PBEsol predicts that Mg5Sn3Se8 (magnesium tin selenide) (R-3m, rhombohedral) (remark: doubtful: the gap is so narrow that the bands may be inverted) has an electron effective mass of 0.20 m₀.

HSE06 gives Cd3Mg2SeTe4 (R3m, rhombohedral) an a of 4.557 Å, a lattice parameter c of 55.58 Å, a D_calc of 4.861 g cm⁻³, a mean distance to the closest neighbouring atom of 2.751 Å, a distance from cadmium to the closest atom in its first coordination shell of 2.740 Å and a longest Cd bond length in the first coordination shell of 2.840 Å.

HSE06 gives CuAu3I4 (copper gold iodide) (P-43m, cubic) a calculated band-gap energy of 1.12 eV.

r²SCAN+D4 predicts that Bi4ClI3Se4 (Cm, monoclinic) has a formation enthalpy of -0.64 eV/atom.

GFN1-xTB (tight binding) gives ordered Sn0.125Si0.875 (Amm2, orthorhombic) (+0.75% axial strain in the [001] direction) a strain energy of 0.318 meV atom⁻¹ and a uniaxial normal stress (compression negative) of 0.598 GPa.

PBEsol gives the Zr-Ag-Al compound Zr2AgAl2 (P4/mbm, tetragonal) a formation enthalpy of -0.39 eV/atom.

rVV10 gives Au4H4S3Se (Cm, monoclinic) (-1.6% (100) biaxial strain) a cell volume per atom of 19.2 Å3/atom.

PBEsol gives La6LuScO2 (lanthanum lutetium scandium oxide) (Fm-3m, cubic) (+1% (001) biaxial strain) (remark: without LO-TO splitting) a highest-frequency Γ mode without LO–TO splitting of 347 cm-1.

rev-vdW-DF2 predicts that AlAs2In3Sb2 (Pmm2, orthorhombic) has a calculated band-gap energy of 0.00 eV.

PBEsol gives Ag2Ga2SSeTe2 (C2, monoclinic) a formation enthalpy of -0.32 eV/atom.

PBEsol predicts that ordered Ba2Sb0.25As0.75 (Amm2, orthorhombic) has a cell volume per atom of 37.1 Å3/atom.

Tersoff (force field) gives Ge3Si11 (R3m, rhombohedral) a modulus of rigidity (Hill average) of 53.83 GPa, a Hill-averaged Young's modulus of 135.3 GPa, a single-crystal elastic constant C11 of 174.7 GPa, a single-crystal elastic constant C12 of 57.40 GPa, a single-crystal elastic constant C13 of 46.47 GPa and a single-crystal elastic constant C33 of 184.3 GPa.